Simulation summary

Q: What does PBEsol give for Ag3CuAl4 (#123)?
A: The V/N is 15.4 A^3/atom.